crystal, space group, functional, result, expt.
hexagonal Li2O2, -, r²SCAN, ρ 2.39 g/cm³; cohesive energy of the solid 3.74 eV per atom, "density = 2.31 g/cm³ (hexagonal, 298 K)"
BeLiSb, P6_3mc, GGA-PBE, ρ 4.50 g/cm³; formation energy ΔEcp relative to the most competing phases 38 meV per atom; cohesive energy of the solid 2.93 eV per atom, -
Na2CsSb, Fm-3m, r2SCAN+rVV10, ρ 3.90 g/cm³; formation energy ΔEcp relative to the most competing phases 38 meV per atom; cohesive energy of the solid 1.99 eV per atom, -
CdBaH4, Cmc2_1, r²SCAN, ρ 4.75 g/cm³; cohesive energy of the solid 2.37 eV per atom, -
Au3MgGd2, P-3m1, GGA-PBE, ρ 11.41 g/cm³; formation energy ΔEcp relative to the most competing phases 17 meV per atom; cohesive energy of the solid 3.78 eV per atom; electronic density of states at the Fermi level N(EF) 0.64 per eV per atom, -
CuRbS, P6_3/mmc, GGA-PBE, ρ 4.17 g/cm³; formation energy ΔEcp relative to the most competing phases 98 meV per atom; cohesive energy of the solid 3.12 eV per atom, -
CdAuGd, P-62m, r²SCAN, ρ 11.20 g/cm³; formation energy ΔEcp relative to the most competing phases -49 meV per atom; cohesive energy of the solid 3.53 eV per atom; electronic density of states at the Fermi level N(EF) 0.62 per eV per atom, -
OsNa2Cl6, P2_1/c, r²SCAN, ρ 3.49 g/cm³; formation energy ΔEcp relative to the most competing phases -18 meV per atom; cohesive energy of the solid 3.30 eV per atom, -